r2SCAN meta-GGA run on YPd (No. 198) finished: calculated band gap = 0.00 eV